1. MgHfAl₂ [No. 123], Ag substitutional on Mg, site fraction 1/8: HSE06 D(E) averaged from about 0.4 eV below to about 0.4 eV above EF 0.251 states/eV per atom
2. Co₂Cu₅ [No. 12], (100) surface, 12.3 Å thick layer: optPBE-vdW D(E) averaged from about 0.2 eV below to about 0.2 eV above EF 0.738 states/eV per atom, spin polarisation in the vicinity of the Fermi level -53.02 %, largest local spin magnetic moment μ_spin 1.599 Bohr magnetons
3. FeNi₂ [No. 164], Mn substitutional on Ni, site fraction 1/18: PBEsol lattice parameter along the a axis 2.470 Å, lattice parameter c 6.090 Å, avg. dopant–NN distance (12 neighbors) 2.491 Å, per-atom volume change ΔV/V0 0.838 %
4. Au4Ag3Sn2 [C2/m], (110) surface, 7.7 Å film: LDA (remark: doubtful: it includes the strain energy of another functional's geometry) surface formation energy 1.0 J m⁻²
5. YCoAl₂ [No. 63], (001) surface, 3.5 Å thick layer: PBEsol+DMFT long-time d-shell moment in the paramagnet (maximum over sites) 0.175 Bohr magnetons, maximum instantaneous local moment of a d shell 1.399 Bohr magnetons, m*/m_band 1.129
6. ZrRh₃Ge₂ [No. 194], neutral interstitial O, 36-atom simulation cell: HSE06 D(E) averaged from about 0.4 eV below to about 0.4 eV above EF 0.242 states/eV per atom
7. Cd₂SnSe₄ [No. 82]: r²SCAN lattice parameter along the a axis 5.863 Å, lattice parameter c 11.82 Å
8. La2Pt6Zn [P-3m1], (0001) surface, 12.1 Å film: PBEsol (remark: doubtful) WF 5.0 eV
9. MnAl₂Si [No. 194], Zn substitutional on Al, site fraction 1/16: HSE06 D(E) averaged from about 0.4 eV below to about 0.4 eV above EF 0.337 states/eV per atom
10. ScRh₂Ni [No. 123], Pt substitutional on Ni, site fraction 1/8: r²SCAN ΔE_sub -1.0 eV
11. HfZrTiN3 [P-6m2]: r²SCAN lattice parameter along the a axis 3.094 Å, lattice parameter c 16.04 Å
12. InGa₇Al₂As₂Sb₈ [No. 6]: r²SCAN In–neighbour distance averaged over the 4 closest atoms 2.770 Å, Ga–neighbour distance averaged over the 4 closest atoms 2.636 Å
13. Cu2MnSiS4 [I-42m]: r²SCAN hole conductivity effective mass (directional harmonic mean) 0.589 m_e, GH 31.12 GPa, Hill-averaged Young's modulus 83.01 GPa, elastic stiffness constant C11 111.9 GPa, elastic stiffness constant C12 75.48 GPa, elastic stiffness constant C13 67.65 GPa
14. TaMo₄CN₄ [No. 156], neutral missing N atom (site 3 of 4), 40-atom cell, chemical potentials of the pure elements: HSE06 (remark: doubtful: it includes the strain energy of another functional's geometry) formation enthalpy 0.6 eV
15. Hf₃N₄ [No. 166], (101̄1) surface, 14.6 Å thick layer: optB88-vdW ionisation energy 5.4 eV
16. VCr2 [Cmcm], (010) surface, 12.2 Å film: LDA (remark: doubtful: it includes the strain energy of another functional's geometry) surface formation energy 3.6 J m⁻²